Computed values

Compound & Space group & Case & Functional & Density of states within about 0.4 eV of the Fermi level [states/eV per atom] \\
\hline
triclinic Y$_6$As$_2$PS$_3$ & P-1 & Se at the S position (site 2 of 2), 1/9 substitution & PBEsol & 0.303 \\